Simulation summary

Calculations on the reaction O-H* + Hf(NMe2)4 → O-Hf(NMe2)3* + HNMe2 (Hf(NMe2)4 = tetrakis(dimethylamido)hafnium) at a full inhibitor layer of butyltrihydroxysilane (bound by Si(nBu)(OH)3 + OH* → SiC4H11O3* + H2O; 4.2 per nm²), less one molecule per cell, on OH-terminated amorphous HfO2 (6.7 OH nm⁻²) (lateral cell area 1.19 nm², under 10 Pa of gas) with transition-state theory on rev-vdW-DF2//r2SCAN+rVV10 (remark: not checked against measurements; one patch of a glass that a learned potential made; the inhibitors move aside, over an unknown barrier; the reference layer relaxed to a lower form; with estimated vibrations) yield a log10[k(250 °C)/s⁻¹] for the adsorbed precursor state reacting of -21.3.